F at an O vacancy near the interface of SiO2 with relaxed Si0.25Ge0.75(001), distance from interface 1 into the amorphous SiO2: 0.0 Å by HSE (remark: one site in one model; its depth differs with its charge; this method missed its lab check) => +1/0 trap level above the Si0.25Ge0.75 valence band edge 0.41 eV, 0/-1 trap level above the Si0.25Ge0.75 valence band edge 0.41 eV